Within r2SCAN meta-GGA, C at the Mo/TiN coincidence phase boundary, (110) plane of Mo against the N-terminated (111) plane of TiN (area per solute 0.98 nm², supercell with 14:13 surface cells, rotation angle 0.8°, in-plane strains in TiN of 0.2% and -2.7%) (remark: not checked against measurements; an idealized interface, with no sites tried inside the TiN; the fracture surfaces are metastable) is found to have a free surface segregation energy, bulk Mo interstitial site → TiN fracture surface (negative when surface-bound) of -1.09 eV.